Simulation summary

Crystal, Symmetry, Method, Calculated band gap E_g [eV]
Na2PdS2, "Cmc2_1, no. 36", hybrid DFT (HSE06), 2.04